Computed values

PBEsol run on C_i in a supercell of a-HfO₂ between TiN(001) electrode slabs with an added 5.2 O per nm², in the electrode's outer plane at interface 1, 8.6×10¹³ per cm² (remark: one site in one model; includes another atom's leaving its site; includes a wider rearrangement of the stack; only its sign was checked against measurements) finished: electron barrier shift (positive for an increase in effective work function) = -0.04 eV
HSE06 run on chlorine on oxygen's site in a stack of monoclinic ZrO₂(010) sandwiched between TiN(001) electrodes, 2.3 Å from the electrode's outer plane at interface 1, at a site bonded to 1 Ti + 2 Zr, 9.2×10¹³ per cm² (remark: one site in one model; includes another atom's leaving its site; only its sign was checked against measurements) finished: electron barrier shift (positive for an increase in effective work function) = 0.00 eV